Simulation summary

r²SCAN run on CuHfNb in P4/nmm, No. 129 finished: Hf 5d partial density of states at the Fermi level per eV per Hf atom = 0.83, Nb 4d partial density of states at the Fermi level per eV per Nb atom = 0.98, Cu 3d partial density of states at the Fermi level per eV per Cu atom = 0.069
r²SCAN run on La4Mg3Ir2 in P2/m finished: average La Bader charge = 1.07 e, average Mg Bader charge = 0.10 e, average Ir Bader charge = -2.28 e
HSE run on CeCuS2 in P21/c, No. 14 finished: calculated direct band gap = 2.09 eV
r²SCAN run on FeRh2V in P4/mmm, No. 123 finished: V/N = 13.3 A^3/atom
r²SCAN run on Hf3P2 in Pnma, No. 62 (remark: metallic, and in good metals electrons carry most of the heat) finished: Pugh ratio (K/G) = 1.85, longitudinal wave speed cL = 4.97 km s⁻¹, transverse speed of sound = 2.79 km s⁻¹, average sound speed v_avg = 3.10 km s⁻¹, T_Debye = 353 K, κ_min = 0.86 W/m-K
r²SCAN run on Li3AuO3 in P42/mnm finished: stiffness coefficient c11 = 128 GPa, stiffness coefficient c12 = 54.2 GPa, stiffness coefficient c13 = 63.9 GPa, stiffness coefficient c33 = 119 GPa, stiffness coefficient c44 = 32.7 GPa, stiffness coefficient c66 = 50.7 GPa
r²SCAN+U shifted to the HSE06 gap run on CsF6GaMn in Imma, No. 74 finished: long-wavelength refractive index = 1.47, electronic contribution to the dielectric constant = 2.17, 589 nm refractive index = 1.48, Δn (long-wavelength limit) = 0.003, birefringence at a wavelength of 589 nm = 0.003, reciprocal dispersive power = 78
r²SCAN+U+rVV10 run on MnFe2I6Br2 in P-3 finished: me* in the ab plane = 8.7 mₑ
r²SCAN run on OSiZr3 in Cmcm, No. 63 finished: plasma frequency = 3.01 eV, root-mean-square Fermi velocity = 4.23 ×10⁵ m/s, ρ0λ product = 25.6 ×10⁻¹⁶ Ω m², lowest plasma frequency ωp = 1.93 eV, max. plasma freq. = 3.68 eV, ρλ product along the best axis = 19.6 ×10⁻¹⁶ Ω m²
r²SCAN run on FeHf6Te2 in P-62m, No. 189 finished: bulk elastic modulus = 128 GPa
HSE run on Cl5Na4Tl in Immm, No. 71 finished: calculated band-gap energy = 3.81 eV
r²SCAN run on Au2CrPd in P4/mmm, No. 123 (remark: metallic, and in good metals electrons carry most of the heat) finished: Pugh ratio (K/G) = 3.78, longitudinal wave speed cL = 3.75 km s⁻¹, transverse speed of sound = 1.66 km s⁻¹, average sound speed v_avg = 1.87 km s⁻¹, T_Debye = 220 K, κ_min = 0.61 W/m-K
r²SCAN run on Ni3TiZn2 in P-3m1, No. 164 finished: shear elastic modulus = 54.6 GPa, modulus of elasticity = 148 GPa, Poisson's ratio ν = 0.36, theoretical density = 8.14 g/cm^3, bulk modulus (K) = 173 GPa, universal anisotropic index = 5.3
r²SCAN run on BC2Ta3 in I4/mmm, No. 139 finished: V/N = 11.4 A^3/atom
r²SCAN shifted to the HSE06 gap run on pentavanadium octasulfide in C2/m, No. 12 finished: index of refraction at 589 nm approximately perpendicular to the bc-plane = 3.11, n at 589 nm along the indicatrix axis 25° from the crystallographic c axis = 4.02, n (λ = 589 nm, E at 24° to b) = 3.87
r²SCAN+rVV10 run on BaPtTe in P-6m2, No. 187 finished: V/N = 28.6 A^3/atom
r²SCAN run on CuGe2P4Si in I-42m, No. 121 finished: lightness (L*) = 67, redness (a*) = 0.00, CIELAB yellow-blue coordinate b* = -6, chroma C* = 6
r²SCAN+rVV10 run on La6P2S3Sb in C2/m, No. 12 finished: shear elastic modulus = 43.7 GPa, modulus of elasticity = 110 GPa, Poisson's ratio ν = 0.26, theoretical density = 5.58 g/cm^3, bulk modulus (K) = 76.5 GPa, universal anisotropic index = 1.3
HSE run on Na2LiUO4 in I4/mmm finished: calculated direct band gap = 3.66 eV
HSE run on Br8Na3Tl3V in R-3m, No. 166 finished: calculated band-gap energy = 2.96 eV
r²SCAN+U run on Sr4CmTi5O15 in C2/m, No. 12 finished: closest Ti–O contact distance = 1.94 angstrom, shortest Cm–O bond length = 2.68 angstrom, closest Sr–O contact distance = 2.73 angstrom
r²SCAN run on Mn3V2Zr in P4/mmm, No. 123 finished: absorptive part ε2 of the interband dielectric function averaged from 800 to 2500 nm = 28
r²SCAN run on CuGdSSe2Sn in Cmcm, No. 63, gadolinium-155 Mössbauer spectra finished: Gd Mössbauer isomer shift with respect to a source in SmPd3 = 0.55 mm/s, signed quadrupole coupling constant (QCC) of Gd = -2.40 mm/s, EFG Vzz (Gd) = -5.45 ×10²¹ V/m², Gd quadrupolar asymmetry parameter ηQ = 0.25
r²SCAN run on Ca5SrZn4 in P4/mmm, No. 123 finished: closest Ca–Zn contact distance = 3.15 angstrom, minimum Sr–Sr interatomic distance = 3.71 angstrom
r²SCAN run on Hf2NiPd3Al2 in P3m1 finished: stiffness coefficient c11 = 254 GPa, stiffness coefficient c12 = 130 GPa, stiffness coefficient c13 = 115 GPa, stiffness coefficient c33 = 264 GPa, stiffness coefficient c44 = 52.7 GPa, stiffness coefficient c14 = 5.8 GPa
r²SCAN run on AlTi9Zn2 in P4/mmm, No. 123 finished: DOS(EF) = 0.98 per eV per atom
r²SCAN+rVV10 run on Cl5ILa2 in Pm, No. 6 finished: E_above_hull = 21 meV atom⁻¹, crystal binding energy relative to isolated atoms = 4.73 eV per atom, theoretical density = 4.29 g/cm^3, ΔHf (incl. SOC) = -2.668 eV per atom
r²SCAN+U+rVV10 run on RbVBr3 in P-3c1 finished: calculated direct band gap = 3.18 eV
r²SCAN run on Sr2Pd8P in Amm2 finished: product of resistivity and electron mean free path along the least favourable axis = 50.0 ×10⁻¹⁶ Ω m²
HSE run on NaO6OsY2 in P21/c, No. 14 finished: calculated band-gap energy = 2.74 eV
r²SCAN+rVV10 run on AgCl5TlY in C2/c, No. 15 finished: calculated band-gap energy = 3.68 eV
r²SCAN+rVV10 run on AcPdSb in P63/mmc, No. 194 finished: EFG Vzz (Ac) = -2.20 ×10²¹ V/m², Ac quadrupolar asymmetry parameter ηQ = 0.00, EFG Vzz (Pd) = 15.5 ×10²¹ V/m², Pd quadrupolar asymmetry parameter ηQ = 0.00, magnitude of CQ(Pd) = 248 MHz, highest-frequency Pd NQR line = 74.3 MHz